Ga₄Al₂In₂Te₃SeS₄ (space group Cm) by PET-OMat-S+D3(BJ) (machine-learned potential) => Hill shear modulus 18.02 GPa, VRH Young's modulus 44.85 GPa, highest Γ-point phonon frequency of the simulation cell 396.9 cm⁻¹, energy relative to the composition-weighted average of Ga₂AlInSe₂S₂ and Ga₂AlInTe₂S₂ in their P3m1 forms 1.718 meV/atom, isotropic Poisson ratio (VRH) 0.244